Simulation summary

transition-state theory on r2SCAN+rVV10 predicts that the reaction HfCp2Cl2 → Hf(C5H5)2Cl* + Cl* (HfCp2Cl2 = dichlorobis(cyclopentadienyl)hafnium) at a full inhibitor layer of acetic acid (bound by AcOH → C2H3O2* + ½ H2; 7.4 per nm²), less one molecule per cell, on bare W(110) (1.48 nm² cell, gas at 10 Pa) (remark: not checked against measurements; from a constrained structure, not a true saddle; the inhibitors move aside, over an unknown barrier; with estimated vibrations) has a Arrhenius activation energy of the reaction from the adsorbed state (250 °C) of 1.75 eV, a log10 of the prefactor of the reaction from the adsorbed state in s⁻¹ (250 °C) of 12.0, a log10 of the rate constant of the reaction from the adsorbed state in s⁻¹ (250 °C) of -4.9 and a log10 of the forward rate per site in s⁻¹, ignoring the reverse reaction (250 °C) of -15.4. transition-state theory on r2SCAN+rVV10 gives the reaction O-H* + RuCpEt(CO)2 → O-RuEt(CO)2* + CpH (RuCpEt(CO)2 = dicarbonyl(cyclopentadienyl)(ethyl)ruthenium) at a full inhibitor layer of (dimethylamino)trimethylsilane (bound by SiMe3(NMe2) + H* → SiC3H9* + C2H7N; 0.7 per nm²) on methylated amorphous SiO2 (a model of SiOCH), with 2.8 Si-CH3 and 1.4 OH per nm² (1.45 nm² cell, gas at 10 Pa) (remark: not checked against measurements; one patch of a glass that a learned potential made; the slab may have a lower form; with estimated vibrations) a Arrhenius activation energy of the reaction from the adsorbed state (250 °C) of 1.56 eV, a log10 of the prefactor of the reaction from the adsorbed state in s⁻¹ (250 °C) of 12.4, a log10 of the rate constant of the reaction from the adsorbed state in s⁻¹ (250 °C) of -2.6, a log10 of the reverse rate constant in s⁻¹ (250 °C) of 9.9, a Arrhenius activation energy of desorption of the gaseous product (250 °C) of 0.84 eV and a log10 of the prefactor of desorption of the gaseous product in s⁻¹ (250 °C) of 17.5. transition-state theory on rev-vdW-DF2//r2SCAN+rVV10 gives the reaction MoO2Cl2 → MoO2Cl2* (between the inhibitors) at a full inhibitor layer of ethanethiol (bound by EtSH → C2H5S* + ½ H2; 5.9 per nm²) on Mo(110) (clean surface) (in-plane cell area 1.54 nm², pressure of the gas 10 Pa) (remark: not checked against measurements; from a constrained structure, not a true saddle; the adsorbed precursor is ionized, so this holds only at about one per cell; the inhibitors move aside, over an unknown barrier; the top may be a constrained point on the way into the layer; with estimated vibrations) a Arrhenius activation energy of the reaction from the adsorbed state (400 °C) of 1.08 eV and a log10 of the rate constant of the reaction from the adsorbed state in s⁻¹ (400 °C) of 4.1. transition-state theory on optB88-vdW//r2SCAN+rVV10 gives the reaction Mo(CO)6 → Mo(CO)5* + CO on H-capped silicon (100)-(2×1) surface, one H on each atom of the dimers (in-plane cell area 1.18 nm², pressure of the gas 10 Pa) (remark: r2SCAN+rVV10 missed its lab check on sticking probabilities) a Arrhenius activation energy of the reaction from the adsorbed state (250 °C) of 1.36 eV, a log10 of the rate constant of the reaction from the adsorbed state in s⁻¹ (250 °C) of 0.5, a log10 of the reverse rate constant in s⁻¹ (250 °C) of 5.2 and a log10 of the reaction probability per collision (250 °C) of -12.0. transition-state theory on optB88-vdW//r2SCAN+rVV10 gives the reaction O-H* + HfCpCl3 → O-HfCl3* + CpH (HfCpCl3 = trichloro(cyclopentadienyl)hafnium) on amorphous HfO$_2$ with 6.7 OH per 100 Å² of surface (in-plane cell area 1.19 nm², pressure of the gas 10 Pa) (remark: r2SCAN+rVV10 missed its lab check on sticking probabilities; one patch of a glass that a learned potential made) a Arrhenius activation energy of the reaction from the adsorbed state (250 °C) of 0.88 eV, a log10 of the rate constant of the reaction from the adsorbed state in s⁻¹ (250 °C) of 5.0, a log10 of the reverse rate constant in s⁻¹ (250 °C) of 8.2 and a log10 of the reaction probability per collision (250 °C) of 0.0. transition-state theory on optB88-vdW//r2SCAN+rVV10 predicts that the reaction N-H* + HfI4 → N-HfI3* + HI at a full inhibitor layer of acetic acid (bound by AcOH + NH2* → C2H3O2* + NH3; 4.3 per nm²) on amorphous Si$_3$N$_4$ with surface densities of 4.3 NH$_2$ and 4.3 NH per nm² (in-plane cell area 1.16 nm², pressure of the gas 10 Pa) (remark: not checked against measurements; its edge-sharing tetrahedra may be unusually reactive; one patch of a glass that a learned potential made; the slab has a lower form; with estimated vibrations) has a Arrhenius activation energy of the reaction from the adsorbed state (250 °C) of 1.70 eV, a log10 of the rate constant of the reaction from the adsorbed state in s⁻¹ (250 °C) of -3.2, a log10 of the reverse rate constant in s⁻¹ (250 °C) of 8.5 and a log10 of the reaction probability per collision (250 °C) of -9.4. transition-state theory on r2SCAN+rVV10 gives the reaction Hacac → acac* + H* (by O-H scission, with the H going to the surface's N; Hacac = acetylacetone (enol)) on clean TiN(100) (in-plane cell area 1.16 nm², pressure of the gas 10 Pa) (remark: this method missed its lab check on sticking probabilities; a structure isn't fully relaxed) a Arrhenius activation energy of the reaction from the adsorbed state (250 °C) of 0.83 eV, a log10 of the prefactor of the reaction from the adsorbed state in s⁻¹ (250 °C) of 14.4, a log10 of the rate constant of the reaction from the adsorbed state in s⁻¹ (250 °C) of 6.4, a log10 of the reverse rate constant in s⁻¹ (250 °C) of 10.3 and a log10 of the forward rate per site in s⁻¹, ignoring the reverse reaction (250 °C) of 4.4. transition-state theory on optB88-vdW//r2SCAN+rVV10 predicts that the reaction Hf(NMe2)4 → C8H23HfN4* + H* (by C-H scission; Hf(NMe2)4 = tetrakis(dimethylamido)hafnium) at a full inhibitor layer of benzaldehyde (bound by benzaldehyde → C7H5O* + ½ H2; 2.5 per nm²), less one molecule per cell, on Ru(0001) (clean surface) (in-plane cell area 1.57 nm², pressure of the gas 10 Pa) (remark: not checked against measurements; with estimated vibrations) has a Arrhenius activation energy of the reaction from the adsorbed state (250 °C) of 0.86 eV, a log10 of the rate constant of the reaction from the adsorbed state in s⁻¹ (250 °C) of 4.8, a log10 of the reverse rate constant in s⁻¹ (250 °C) of 8.0 and a log10 of the reaction probability per collision (250 °C) of -8.2.